DFT results

With rev-vdW-DF2, we obtain for the elementary step TaI5* → TaI4* + I* on the Al-terminated (110) surface of Al3Ta at a preadsorbed Al coverage of 17.2 nm⁻² (1.4 nm² cell) a Ta-I distance in the transition state (breaking bond) of 3.77 Å, a magnitude of the transition state's imaginary frequency (rigid slab) of 19 cm-1, a net Bader charge on the adsorbate in the transition state of -1.95 e and a zero-point correction to the forward barrier of 0.00 eV.